* fluorinated wurtzite ZnO(10-10), with 11.9 F per nm², surface Zn atom (bonded to O and 2 F, and to 2 F of the adsorbate; 2.7 Å below the adsorbate-free surface's top heavy atom) beside reacted F2 (split into 2 × F (on Zn)), coverage 0.75 per nm²: r²SCAN ΔSCF on r²SCAN+rVV10 geometries (remark: its lab check passed, but had no case like this; the surface is metastable, as it has a lower form; its calibration, in a metal, may not carry over; other products may be lower) binding energy E<sub>b</sub> of the zinc 2p3/2 level with respect to the vacuum level of the surface without adsorbates (calibrated to one measured line) 1028.99 eV